Calculations on the dissociation of adsorbed SiH2Br2 into adsorbed SiHBr2 and H on Mo/Si-terminated tetragonal MoSi2(110) with harmonic transition-state theory on RPBE//rev-vdW-DF2 (remark: it probably has a faster way to split; no saddle was found on the path) yield a log10(kf/s⁻¹) at 200 °C of 12.9, a log10(kf/s⁻¹) at 300 °C of 13.0, a log10(kf/s⁻¹) at 400 °C of 13.0, a log10 of the reverse rate coefficient in s⁻¹ per surface site at 300 °C, for unit coverages of the reacting species of 12.3 and a log10 of the reactive sticking coefficient at 300 °C of 0.0. Calculations on the Ca–Ga complex (Ca(Ga)–Ga(i)) in wurtzite GaN in #186 (charge 0, atom: N with 3 Ga at 1.89 Å and 1 Ca at 2.21 Å, 2.2 Å from the defect) with PBEsol ΔSCF on r²SCAN geometries (remark: such values missed their lab check) yield a N 1s BE shift vs. pristine crystal of -0.89 eV.